Ca5ScZn6 (Cmmm, No. 65) / r2SCAN / interband ε_2 at 3 eV 7.9 / interband ε_2 at 5 eV 4.3
SrMgSi2P4 (I-4, No. 82) / HSE06 / computed E_gap 1.80 eV
Mg5RhAu6 (Immm, No. 71) / r2SCAN / 4d orbital population per Rh atom (occupied states) 8.7 / occupied Rh 4d band center relative to the Fermi level -1.59 eV / 5d orbital population per Au atom (occupied states) 9.8 / occupied Au 5d band center relative to the Fermi level -4.98 eV
Cd2P2O7 (P-1, No. 2) / r2SCAN / r²SCAN bandgap excluding SOC 3.56 eV
BaAu2S2 (I4_1/amd, No. 141) / r²SCAN+rVV10 / electron mass m* in the basal (ab) plane 0.55 m₀ / electron effective mass along the c axis 0.29 m₀
CePt (Cmcm, No. 63) / r2SCAN / ρ 11.5 g cm⁻³
K2LiTe2 (C2/m, No. 12) / r²SCAN+rVV10 / energy offset between the first and second valence bands 0.05 eV
LaCuI (P-3m1) / r²SCAN+rVV10 / ⟨ε_2^inter⟩ (800–2500 nm) 14
La3CeNd2N6 (C2/m, No. 12) / r2SCAN / interband ε_2 at 0.5 eV 4.4 / interband ε_2 at 0.75 eV 5.5 / interband ε_2 at 1 eV 9.2 / interband ε_2 at 1.25 eV 3.1 / interband ε_2 at 1.5 eV 1.3 / interband ε_2 at 2 eV 4.1
Mg3Rh3Ga2B (P-62m, No. 189) / r2SCAN / PDOS(E_F) of rhodium 4d orbitals per eV per atom of Rh 0.41 / PDOS(E_F) of gallium 4s orbitals per eV per atom of Ga 0.050 / PDOS(E_F) of gallium 4p orbitals per eV per atom of Ga 0.44 / PDOS(E_F) of boron 2p orbitals per eV per atom of B 0.14
LiInSn2Cl6 (R3, No. 146) / r²SCAN+rVV10 / main component V_zz of the EFG tensor at Li 0.00 ×10²¹ V/m² / main component V_zz of the EFG tensor at In -0.44 ×10²¹ V/m² / asymmetry parameter η of the In EFG tensor 0.00 / In NQCC (absolute value) 8.29 MHz / highest zero-field quadrupole resonance frequency of the In nuclei 1.38 MHz
Ag2MgMnO4 (P2/m) / r²SCAN+U shifted to the HSE06 gap / computed energy difference ΔE (absorption onset minus band gap) 0.56 eV / direct absorption onset at α = 10 μm⁻¹ 2.36 eV / coefficient of direct absorption for 589 nm light 0.00 per μm / ideal solar conversion efficiency of a 0.5 micron thick PV cell without phonon-assisted absorption 12.2 %
SnSbO4 (I41md) / r2SCAN / interband ε_2 at 0.5 eV 13 / interband ε_2 at 0.75 eV 9.4 / interband ε_2 at 1 eV 7.9 / interband ε_2 at 1.25 eV 2.5 / interband ε_2 at 1.5 eV 0.95 / interband ε_2 at 2 eV 5.8
M-SbOF / r²SCAN+rVV10 / m_e* 0.79 m₀
Rb3VBr6 (P2_1/c, No. 14) / r²SCAN+U+rVV10 / average volume per atom 35.0 Å3/atom
Ti2CrCoRh2Al2 (P-4m2, No. 115) / r2SCAN / elastic stiffness C11 321 GPa / elastic stiffness C12 70.2 GPa / elastic stiffness C13 126 GPa / elastic stiffness C33 264 GPa / elastic stiffness C44 128 GPa / elastic stiffness C66 81.6 GPa
Ba3Sr2CaS6 (C2/m, No. 12) / r²SCAN+rVV10 / m_e* 0.44 m₀
Sr2CuO2F2 (I4/mmm) / r2SCAN / m_h* (ab plane) 0.35 m₀
Na6TlCl8 (Fm-3m) / HSE06 / computed E_gap 0.70 eV
Na2ZnS2 (Ibam) / r2SCAN / main component V_zz of the EFG tensor at Na -0.91 ×10²¹ V/m² / asymmetry parameter η of the Na EFG tensor 0.51 / Na NQCC (absolute value) 2.29 MHz / highest zero-field quadrupole resonance frequency of the Na nuclei 1.19 MHz / main component V_zz of the EFG tensor at Zn 1.14 ×10²¹ V/m² / asymmetry parameter η of the Zn EFG tensor 0.36
ordered Rb1.5Li0.5MgCl4 (P-3m1, No. 164) / r²SCAN+rVV10 / average volume per atom 28.0 Å3/atom
Co7Pd (Fm-3m) / r2SCAN / position of the reflectivity dip 520 nm / reflectivity at the dip wavelength 59 %
Rb2ReBr2Cl4 (I4/mmm, No. 139) / r²SCAN+rVV10 / E(VB) − E(VB−1) in the spin channel of the valence-band maximum 0.13 eV
BaCuBr5 (C2/c, No. 15) / r²SCAN+rVV10 shifted to the HSE06 gap / computed energy difference ΔE (absorption onset minus band gap) 0.52 eV / direct absorption onset at α = 10 μm⁻¹ 1.20 eV / coefficient of direct absorption for 589 nm light 41 per μm / ideal solar conversion efficiency of a 0.5 micron thick PV cell without phonon-assisted absorption 13.7 %